Simulation summary

r2SCAN run on amorphous InGaZnO4 cooled from the melt at 270 K/ps, O atom (bonded to 1 Ga and 2 Zn; to 2 Ga and 2 Zn without the defect; 3.25 Å from the defect) at an O vacancy (charge 0; the missing O was bonded to 1 In, 1 Ga and 1 Zn; nearest metals Zn at 1.3 Å, Ga at 2.0 Å, In at 2.4 Å, Ga at 3.2 Å and Ga at 3.5 Å) (remark: such values missed their lab check; a learned potential made the glass) finished: quadrupole coupling C_Q of ¹⁷O = 4.99 MHz, field-gradient asymmetry η = 0.72